First-principles data

Cr6N in P-31m, #162 by r2SCAN+rVV10 -> density of states within about 0.2 eV of the Fermi level 1.065 states/eV per atom
Al4Pt2Co in R-3m, #166, under biaxial strain of +2.4% in the (0001) plane, other dimensions fixed by HSE -> density of states within about 0.2 eV of the Fermi level 0.138 states/eV per atom, energy relative to the unstrained cell 20.43 meV/atom, mean in-plane stress, positive in tension 8.866 GPa